Calculated properties

[SG4] tetragonal PdTl2Br2Cl4 in I4/mmm, no. 139, (100) face, 10.4 Å film: ionization energy = 6.74 eV